First-principles data

DFT (PBEsol) run on Y4BiAsO4 [C2/m], uniaxial strain ε = -1.5% along [010] finished: calculated band gap = 0.00 eV
HSE06@PBE run on B8 barium oxide, uniaxial strain ε = -1.6% along [1-100] finished: calculated band gap = 3.95 eV; vs experimental value: unstrained BaO (Fm-3m): band gap 4.2 eV (single crystal)